First-principles data

crystal, symmetry, system, method, remark, result
atomic Cl adsorbed on bare Pd(111), -, coverage 0.95 per nm², RPA@PBEsol//r2SCAN+rVV10, not checked against measurements, adsorbate binding energy Eb (more negative = stronger binding) -2.83 eV
diamond cubic Si, Fd-3m, "(Ge_{Si}–Co_{i}) defect complex, charge +1, spin 1, about C2v symmetry, nucleus: Ge with 4 Si at 2.39 to 2.43 Å and 1 Co at 2.77 Å, part of the defect, 2.77 Å from the atom with the most spin", HSE06 hybrid DFT, the isotropic part lacks core polarization, a_iso(⁷³Ge) -4.04 MHz; ⁷³Ge anisotropic hf coupling A_aniso (A∥ = A_iso + 2A_aniso) 0.20 MHz
dissociative electron attachment to gas-phase WCl2(OH) yielding WCl(OH)⁻ + Cl, -, -, PBE0-D3(BJ)//ωB97X-D3(BJ), not checked against measurements, thermochemical reaction threshold ΔE(0 K) 3.29 eV
a-InGaZnO (In:Ga:Zn = 1:3:6), -, "O atom (bonded to 1 In, 1 Ga and 1 Zn at 1.87 to 2.20 Å), no defects, quench #2", r2SCAN with semicore states, such values missed their lab check; a learned potential made the glass, ¹⁷O quadrupole coupling constant (C_Q) 4.16 MHz
"(101)-oriented α-cristobalite SiO2 whose surface, originally holding 4.9 F/nm², has lost 0.6 O/nm² and gained 2 F for every O lost", -, "reaction O(surface) + F2(g) → 2 F(surface) + 1/2 O2(g), periodic surface cell, 1.63 nm² in area", HSE06//r2SCAN+rVV10, not checked against measurements, mean differential reaction energy over the range from zero to this coverage -3.86 eV
pristine TiN(100), -, "surface Ti atom (bonded to 5 N, and to O of the adsorbate; 0.1 Å below the adsorbate-free surface's top heavy atom) beside intact adsorbed iPrOH, θ = 0.86 nm⁻²", r2SCAN+rVV10, -, min. Ti-N bond distance 2.06 Å; largest bond length d(Ti–N) 2.15 Å; Ti–O(ads) bond length 2.28 Å
trigonal Cu2Al3, P-3m1, "orientation-averaged, single crystal, diffuse surface scattering (p = 0)", RPBE + a Boltzmann size-effect model, not checked against measurements; its bulk resistivity comes from a calculation that missed its lab check, "ρ(295 K) of a square wire, w = h = 5 nm 34.0 uOhm cm; ρ(295 K) of a square wire, w = h = 10 nm 21.4 uOhm cm; ρ(295 K) of a square wire, w = h = 20 nm 14.9 uOhm cm; ρ(295 K) of a square wire, w = h = 50 nm 11.0 uOhm cm"
F on O's site in amorphous In-Zn oxide (In:Zn = 5:1), -, "at an O site originally bonded to Zn at 1.87 Å, Zn at 1.91 Å, In at 2.03 Å, Fermi level at the conduction band minimum, against ½F2 and ½O2", HISS, a learned potential made the glass; not checked against measurements; one site in one model; includes a lasting rearrangement of the glass, formation energy of the defect in the -1 charge state 0.76 eV
the reaction Ni(CH2CHCH2)(Cp)* → Ni(CH2CHCH2)* + (Cp)* on Ni(111), -, -, harmonic transition-state theory on RPBE//rev-vdW-DF2, "the saddle is mainly another motion than the bond's breaking; the reactant is unbound in this method, so this means little", log₁₀ of the forward rate constant kf (s⁻¹) at 200 °C 4.9; log₁₀ of the forward rate constant kf (s⁻¹) at 300 °C 6.1; log₁₀ of the forward rate constant kf (s⁻¹) at 400 °C 7.0
Gd-doped polar orthorhombic Hf0.5Zr0.5O2 (Pca2₁) with Gd on 12.5% of cation sites and charge-compensating vacancies on 3.12% of O sites, -, "(111) film, equibiaxial strain +2%, one SQS realization, cell contents Hf14Zr14Gd4O62", r2SCAN meta-GGA, not checked against measurements; the polar phase is strongly distorted, lattice parameter a 5.311 Å; b 5.147 Å; unit-cell parameter c 5.174 Å
gaseous Ga(C5Me5)Me2, -, name: dimethyl(pentamethylcyclopentadienyl)gallium, ωB97M-V//ωB97X-D3(BJ), -, carbon 2p content of the orbital vacated by vertical electron removal 84 %; hydrogen 1s content of the orbital vacated by vertical electron removal 9 %; RMS radius of the vertically ionized orbital 2.1 Å
isolated neutral Mo–Xe atom pair, -, "lowest-energy state found, with respect to the isolated atoms", scalar-relativistic ωB97M-V, not checked against measurements, interatomic potential at 0.35 Å 8657.5 eV; interatomic potential at 0.4 Å 5963.4 eV; interatomic potential at 0.45 Å 4298.6 eV; interatomic potential at 0.5 Å 3201.4 eV; interatomic potential at 0.6 Å 1840.6 eV; interatomic potential at 0.7 Å 1070.1 eV
a-InGaZnO (In:Ga:Zn = 1:1:2), -, "H atom (neighbours In at 2.19 Å (which has 5 O); nearest O at 2.55 and 2.68 Å; H at 0.787 Å) at an O vacancy holding two H (charge +1; as H2; the missing O was bonded to 2 In and 2 Zn; nearest metals In at 2.1 Å, Zn at 2.3 Å, In at 2.6 Å, Zn at 3.0 Å and Ga at 3.4 Å)", HSE06 on r2SCAN geometries, a learned potential made the glass; it may ionize in a larger cell; this form is never the stable one in HSE06, s contribution to the local spin moment in the PAW sphere -0.005 electrons
"InGaZnO4 (amorphous, low density, 5.53 g/cm³)", -, "O atom (bonded to 2 Ga and 1 Zn; 2.95 Å from the defect) at interstitial H (charge -1; as H on metal; nearest metals Ga at 1.6 Å, Zn at 2.0 Å, Ga at 2.6 Å, Zn at 3.1 Å and In at 3.2 Å)", r2SCAN meta-GGA, "such values missed their lab check; a learned potential made the glass; usually not the lowest form at this charge; the sign means little, as η is near 1", ¹⁷O quadrupole coupling constant (C_Q) 4.33 MHz; EFG asymmetry parameter η 0.95
gaseous POBr, -, name: bromooxophosphorus, ωB97M-V//ωB97X-D3(BJ), -, weight of P-centered 3p orbitals in the relaxed anion's excess-electron orbital 68 %; weight of O-centered 2p orbitals in the relaxed anion's excess-electron orbital 23 %; weight of Br-centered 4p orbitals in the relaxed anion's excess-electron orbital 5 %; r.m.s. radius of the attached electron's orbital in the geometry-optimised anion 1.7 Å
rock-salt MgO, -, "B_{Mg} center, most favourable atomic arrangement for each defect charge", r2SCAN meta-GGA, not checked against measurements, "(+/0) defect level above the top of the valence band 4.74 eV; shift per unit pressure of the (+1/0) defect level measured from the valence band edge, ET − EV -6 meV/GPa; d[EC − ε(+1/0)]/dP 67 meV/GPa"
antipolar orthorhombic (Pbca) Hf0.5Zr0.5O2 with In on 12.5% of the cation sites and Ta on 12.5% of the cation sites, -, "stress-free, one quasi-random Hf12Zr12In4Ta4O64 cell", DFT-LDA, not checked against measurements, shortest axis of the pseudocubic unit cell 4.959 Å; middle pseudocubic lattice parameter 5.015 Å; largest pseudocubic lattice parameter 5.183 Å
gas-phase reaction [GaCl2(SMe)]2 → 2 GaCl2(SMe), -, -, a collision-limit estimate on PBE0-D3(BJ), not checked against measurements, upper bound on log10(k∞/s⁻¹) at 200 °C 1.9; upper bound on log10(k∞/s⁻¹) at 300 °C 5.0; upper bound on log10(k∞/s⁻¹) at 400 °C 7.2
cubic InP, F-43m, (111) equi-biaxial tensile straining with free Poisson relaxation perpendicular to the plane, r2SCAN meta-GGA, not checked against measurements, "biaxial σ_ideal (true stress, first peak) 12.1 GPa; biaxial engineering strain at peak stress 20 %; ideal-strength-to-biaxial-modulus ratio 0.083"
2H-WS2, -, "H_{i} center, 2H polytype, at the measured lattice, charge +1, D3h symmetry, local vibrational mode: the 2nd highest of 3", HSE06 hybrid DFT, -, harmonic frequency 714 cm^-1
bond cleavage in isolated Mo(CO)2(NO)⁻ giving Mo(CO)(NO)⁻ + CO, -, -, ωB97M-V//ωB97X-D3(BJ), "not checked against measurements; unsure, as CCSD(T) disagrees; the double hybrid and the other functionals disagree; spin-contaminated", 0 K dissociation energy 1.89 eV
gas-phase reaction PEt3 + HF → PEt2F + C2H6, -, -, ωB97M(2)//PBE0-D3(BJ), not checked against measurements; the barrier from the reactants' complex may be much higher, "one-step enthalpic barrier at 298 K, measured from the isolated reactants 248.3 kJ/mol"
cubic NbC, Fm-3m, "H_{i} diffusion, over-barrier hopping only", r2SCAN+rVV10 + harmonic transition-state theory on rescaled r2SCAN geometries and vibrations, "not checked against measurements; the barrier differs much at the rougher settings that chose the path; most of the impurity would be trapped at vacancies, so a measured diffusivity would be lower", "common logarithm of the diffusion constant in m² s⁻¹ at 100 °C -12.2; common logarithm of the diffusion constant in m² s⁻¹ at 400 °C -9.6; common logarithm of the diffusion constant in m² s⁻¹ at 800 °C -8.3; diffusion Ea (local Arrhenius slope, 400 °C) 0.46 eV; log₁₀[D₀/(m² s⁻¹)] at 400 °C -6.2"
SiI2CH2CHCH2* decomposition to CH2CHCH2* + SiI2* on an Si-terminated IrSi(011) slab with axes labelled so that b < a < c, -, -, harmonic transition-state theory on optB88-vdW//rev-vdW-DF2, the same calculation in rev-vdW-DF2 missed its lab check on barriers, "log₁₀ of the forward rate constant kf (s⁻¹) at 200 °C -0.2; log₁₀ of the forward rate constant kf (s⁻¹) at 300 °C 2.3; log₁₀ of the forward rate constant kf (s⁻¹) at 400 °C 4.0; log₁₀(k_−1/s⁻¹), reverse step, per site with θ = 1 for each reacting adsorbate, T = 300 °C -0.5"